{"compound": "intermetallic MoCr₄", "space_group": "I4/m, #87", "system": "(110) face, film thickness 9.1 Å", "method": "r²SCAN", "calculated band gap [eV]": 0.0}
{"compound": "cerium oxide (CeO)", "space_group": "Fm-3m, #225", "system": "(001) face, film thickness 12.3 Å", "method": "r²SCAN", "calculated band gap [eV]": 0.0}
{"compound": "ScCo6Ge6", "space_group": "P6/mmm", "system": "(10-11) surface, 3.8 Å film", "method": "HSE", "calculated band gap [eV]": 0.0}
{"compound": "Pd3CuGa2", "space_group": "P4/mmm", "system": "(110) surface, 8.9 Å film", "method": "r2SCAN+SOC", "calculated band gap [eV]": 0.0}
{"compound": "tungsten titanium molybdenum carbide (WTi₃Mo₂C₆)", "space_group": "C2/m, #12", "system": "(100) face, film thickness 9.2 Å", "method": "vdW-DF2", "calculated band gap [eV]": 0.0}
{"compound": "Ga₆P₅Sb", "space_group": "Cm, #8", "method": "LDA", "calculated band gap [eV]": 0.5}
{"compound": "Ca₂SnS₃O", "space_group": "Pmc2₁, #26", "method": "HSE", "calculated band gap [eV]": 1.5}
{"compound": "potassium tantalum oxide (KTaO₃)", "space_group": "C2/c, #15", "system": "(110) face, film thickness 7.8 Å", "method": "HSE", "calculated band gap [eV]": 4.9, "lab value": "bulk KTaO3 (perovskite, Pm-3m): band gap = 3.5 eV"}
{"compound": "B2PSb", "space_group": "R3m", "method": "HSE", "calculated band gap [eV]": 0.9}
{"compound": "intermetallic BaCaPt", "space_group": "P4/nmm, #129", "method": "BEEF-vdW", "calculated band gap [eV]": 0.0}
{"compound": "Ca2CdO3", "system": "(001) film, about 10 Å thick ({110} on the underlying cubic axes)", "method": "PBEsol+D4", "calculated band gap [eV]": 1.5}
{"compound": "intermetallic Ru₂Co", "space_group": "P-3m1, #164", "system": "(0001) face, film thickness 12.6 Å", "method": "HSE", "calculated band gap [eV]": 0.0}
{"compound": "Cs₂HfBr₂Cl₃I", "space_group": "Fmm2, #42", "method": "HSE", "calculated band gap [eV]": 3.9}
{"compound": "TiTa2", "space_group": "I4/mmm", "system": "(110) surface, 9.3 Å film", "method": "GGA-PBEsol", "calculated band gap [eV]": 0.0}
{"compound": "intermetallic IrNi₅", "space_group": "P-62m, #189", "system": "(10-10) face, film thickness 3.8 Å", "method": "HSE03", "calculated band gap [eV]": 0.0}
{"compound": "TlZnCl3", "space_group": "C2/m", "system": "(001) surface, 19.4 Å film", "method": "HSE12", "remark": "doubtful: the cell may not be fully relaxed", "calculated band gap [eV]": 5.6}
{"compound": "SnTaNbO6", "space_group": "Cm", "method": "HSEsol", "calculated band gap [eV]": 3.3}
{"compound": "W3MoCr2", "space_group": "P4/mmm", "system": "(101) surface, 8.7 Å film", "method": "r2SCAN+rVV10", "calculated band gap [eV]": 0.0}
{"compound": "Sc4GaN5", "space_group": "Immm", "system": "(010) surface, 6.7 Å film", "method": "HSE", "calculated band gap [eV]": 1.7}
{"compound": "ScHfIrPd", "space_group": "F-43m", "system": "(110) surface, 4.6 Å film", "method": "HISS+SOC", "calculated band gap [eV]": 0.0}
{"compound": "Ga4Se3S", "space_group": "C2/m", "system": "sheet, 1 layer", "method": "r2SCAN+D3(BJ)", "calculated band gap [eV]": 2.5}
{"compound": "intermetallic LiYbPb", "system": "(11-20) film, slab thickness of about 10 Å", "method": "GGA-PBEsol", "calculated band gap [eV]": 0.0}
{"compound": "intermetallic MoIr₂", "system": "(001) film, thickness ≈ 11 Å, indexed as {0001} in the underlying hexagonal cell, Co substituted for the outermost Ir", "method": "HSE", "calculated band gap [eV]": 0.0}
{"compound": "Zr4C2SbS", "space_group": "P-6m2", "system": "(11-20) surface, 6.8 Å film", "method": "HSE", "calculated band gap [eV]": 0.0}
{"compound": "YAgSn", "space_group": "P63mc", "system": "(10-10) surface, 16.2 Å film", "method": "WC", "calculated band gap [eV]": 0.0}
{"compound": "intermetallic Sc₃Hf", "space_group": "Pmmn, #59", "method": "WC", "calculated band gap [eV]": 0.0}
{"compound": "K2AgVS4", "space_group": "Fddd", "system": "(010) surface, 12.8 Å film", "method": "HSE", "calculated band gap [eV]": 1.9}
{"compound": "silver copper gallium selenide (AgCuGa₂Se₄)", "space_group": "I-4, #82", "method": "B3LYP", "calculated band gap [eV]": 1.4}
{"compound": "inverse Heusler Mn₂FeAl", "method": "HISS", "calculated band gap [eV]": 0.0}
{"compound": "γ′-Ni3Al", "space_group": "Pm-3m", "system": "(311) surface, 5.3 Å film", "method": "GGA-PBEsol", "calculated band gap [eV]": 0.0, "lab value": "bulk Ni3Al (Cu3Au type, Pm-3m): band gap = 0 eV (a metal, no gap)"}
{"compound": "sodium lead iridium hydride (NaPbIrH₆)", "space_group": "F-43m, #216", "system": "(110) face, film thickness 5.2 Å", "method": "r²SCAN", "calculated band gap [eV]": 2.5}
{"compound": "sodium indium rhodium selenide (Na₄InRh₃Se₈)", "space_group": "R-3m, #166", "method": "r²SCAN", "calculated band gap [eV]": 0.8}